Calculated properties

## a-InGaO (In:Ga = 3:1), In atom (bonded to 6 O; 2.10 Å from the defect) at an O vacancy (charge +2; the missing O was bonded to 3 In and 1 Ga; nearest metals In at 2.1 Å, Ga at 2.4 Å, In at 2.5 Å, In at 2.7 Å and Ga at 3.3 Å)
r²SCAN results
remark: not checked against measurements; a learned potential made the glass; without the cell's charged background, about 0.2 eV higher per unit of positive charge; with the core hole its sign may differ
initial-state indium 1s core-electron binding energy minus its mean value in the film without defects: -0.01 eV
In 1s BE shift (initial state only, same atom, defective minus pristine): -0.05 eV

## amorphous-phase InGaZnO₄, In atom (with a share of the trapped electrons; neighbours O at 2.08, 2.17 and 2.26 Å; nearest metal Ga at 2.64 Å; 1.57 Å from the defect) at an O vacancy with one H 2.2 Å away (charge -1; as H on metal; the missing O was bonded to 1 In, 1 Ga and 1 Zn; the metals nearest to the vacant site are In at 1.6 Å, Ga at 1.7 Å, Zn at 2.5 Å, Zn at 2.7 Å and Ga at 3.7 Å)
r²SCAN results
remark: not checked against measurements; a learned potential made the glass; metals trap two of the electrons, and in HSE06 such forms are almost never as stable as charge +1; without the cell's charged background, about 0.2 eV higher per unit of positive charge; with the core hole its sign may differ
initial-state indium 1s core-electron binding energy minus its mean value in the film without defects: 0.43 eV
In 1s BE shift (initial state only, same atom, defective minus pristine): 0.04 eV

## amorphous 10:1:1 indium-gallium-zinc oxide, In atom (bonded to 6 O; to 5 O without the defect; 2.03 Å from the defect) at an O vacancy (charge +2; the missing O was bonded to 4 In; nearest metals In at 2.0 Å, In at 2.2 Å, In at 2.3 Å, In at 2.3 Å and Ga at 3.4 Å)
r²SCAN results
remark: not checked against measurements; a learned potential made the glass; without the cell's charged background, about 0.2 eV higher per unit of positive charge; with the core hole its sign may differ
initial-state indium 1s core-electron binding energy minus its mean value in the film without defects: 0.20 eV
In 1s BE shift (initial state only, same atom, defective minus pristine): -0.05 eV

## amorphous 3:2:1 indium-gallium-zinc oxide, In atom (bonded to 5 O; to 6 O without the defect; 2.73 Å from the defect) at an O vacancy holding one H (charge +1; as H on metal; the missing O was bonded to 2 In, 1 Ga and 1 Zn; nearest metals Ga at 1.9 Å, Zn at 2.1 Å, In at 2.3 Å, In at 2.7 Å and In at 3.2 Å)
r²SCAN results
remark: not checked against measurements; a learned potential made the glass; without the cell's charged background, about 0.2 eV higher per unit of positive charge; with the core hole its sign may differ
initial-state indium 1s core-electron binding energy minus its mean value in the film without defects: 0.31 eV
In 1s BE shift (initial state only, same atom, defective minus pristine): 0.00 eV

## a-InZnO (In:Zn = 5:1), In atom (with a share of the trapped electrons; neighbours O at 2.19, 2.25, 2.26 and 2.29 Å; nearest metal In at 2.95 Å; 4.56 Å from the defect) at an O vacancy holding one H (charge -1; as H on metal; the missing O was bonded to 3 In; nearest metals In at 1.8 Å, In at 2.1 Å, In at 2.4 Å, In at 3.4 Å and In at 3.6 Å)
r²SCAN results
remark: not checked against measurements; a learned potential made the glass; it may ionize in a larger cell; metals trap two of the electrons, and in HSE06 such forms are almost never as stable as charge +1; without the cell's charged background, about 0.2 eV higher per unit of positive charge; with the core hole its sign may differ
initial-state indium 1s core-electron binding energy minus its mean value in the film without defects: 0.22 eV
In 1s BE shift (initial state only, same atom, defective minus pristine): -0.17 eV

## a-InGaO (In:Ga = 2:1), In atom (bonded to 5 O; 2.78 Å from the defect) at interstitial H (charge -1; as H on metal; nearest metals Ga at 1.7 Å, In at 2.2 Å, In at 2.8 Å, Ga at 2.9 Å and Ga at 3.1 Å)
r²SCAN results
remark: not checked against measurements; a learned potential made the glass; the structure isn't a minimum in HSE06; usually not the lowest form at this charge; without the cell's charged background, about 0.2 eV higher per unit of positive charge; with the core hole its sign may differ
initial-state indium 1s core-electron binding energy minus its mean value in the film without defects: 0.56 eV
In 1s BE shift (initial state only, same atom, defective minus pristine): 0.47 eV

## a-InZnO (In:Zn = 2:1), In atom (bonded to 5 O; 3.67 Å from the defect) at an O vacancy holding one H (charge +1; as H on metal; the missing O was bonded to 2 In and 2 Zn; nearest metals Zn at 1.8 Å, Zn at 2.0 Å, In at 2.1 Å, In at 3.0 Å and In at 3.7 Å)
r²SCAN results
remark: not checked against measurements; a learned potential made the glass; includes a lasting rearrangement of the glass; without the cell's charged background, about 0.2 eV higher per unit of positive charge; with the core hole its sign may differ
initial-state indium 1s core-electron binding energy minus its mean value in the film without defects: -0.12 eV
In 1s BE shift (initial state only, same atom, defective minus pristine): -0.03 eV

## amorphous In-Ga oxide (In:Ga = 1:1), In atom (bonded to 5 O; to 6 O without the defect; 2.25 Å from the defect) at an O vacancy (charge 0; the missing O was bonded to 3 In and 1 Ga; nearest metals In at 1.7 Å, Ga at 1.8 Å, In at 2.2 Å, In at 2.6 Å and Ga at 3.0 Å)
r²SCAN results
remark: not checked against measurements; a learned potential made the glass; with the core hole its sign may differ
initial-state indium 1s core-electron binding energy minus its mean value in the film without defects: 0.04 eV
In 1s BE shift (initial state only, same atom, defective minus pristine): 0.43 eV